First-principles data

bare Cu(111), surface Cu atom (bonded to 9 Cu, and to Hf of the adsorbate; 0.1 Å below the adsorbate-free surface's top heavy atom; one of 2 alike) beside intact adsorbed HfF4, coverage 1.14 per nm²
functional: r2SCAN on r2SCAN+rVV10 geometries
ground-state Bader charge of Cu: -0.20 e
q<sub>Bader</sub>(Cu) with the core hole (hole charge included): 0.26 e